Within LDA, FeN2 (Pnnm) is found to have a magnetic moment per atom of 0.00 Bohr magnetons per atom.